Computed values

Within DFT-PBEsol, trigonal MgBe₂N₂ (P-3m1) is found to have a calculated VBM–CBM gap of 4.02 eV.